Mn3 O12 Re2 in R-3 by DFT (r2SCAN) → E_f -1.83 eV per atom
Ca(OH)2·H2O in Pmc21 by r²SCAN+rVV10 → E_f -1.68 eV per atom
Mo3 S8 Tl1 V1 in P63/mmc by r²SCAN+rVV10 → E_f -0.96 eV per atom
Sr3Mg3P4 in Cmc21 by r²SCAN+rVV10 → E_f -1.16 eV per atom
Au1 F6 Rb1 in P42/mcm by DFT (r2SCAN) → E_f -1.68 eV per atom
Ge1 La1 Li1 O4 in I-4 by DFT (PBE) → E_f -2.43 eV per atom
Ca1 Cu1 Mg1 in Pnma by DFT (PBE) → E_f -0.14 eV per atom
Cr1 Li1 Na1 O4 in I212121 by DFT (r2SCAN) → E_f -2.07 eV per atom
BaPdSn2 in Cmcm by DFT (r2SCAN) → E_f -0.75 eV per atom
Mn1 O6 Y2 Zn1 in P21/c by r²SCAN+U → E_f -2.94 eV per atom
Hf2 S1 in P63/mmc by HSE06+D3 → E_f -1.14 eV per atom
CaNiC2 in P1 by DFT (PBE) → E_f -0.18 eV per atom
Fe1 I6 Nb1 in C2 by r²SCAN+U+rVV10 → E_f -0.50 eV per atom
Bi3 Li4 Mg1 Sc1 in R3m by r²SCAN+rVV10 → E_f -0.61 eV per atom
Al3CrO6 in Cmc21 by r²SCAN+U → E_f -3.09 eV per atom
B1 Pd8 in P-3m1 by DFT (r2SCAN) → E_f -0.12 eV per atom